DFT results

magnesium silicon nitride (R3̄m)
functional: revTPSS
average DOS within approximately ±0.2 eV of the Fermi level: 0.071 states/eV per atom

1T-hafnium ditelluride (P3̄m1)
functional: rMS-RPBEl
average DOS within approximately ±0.2 eV of the Fermi level: 0.245 states/eV per atom
average Fermi velocity: 4.153 10⁵ m/s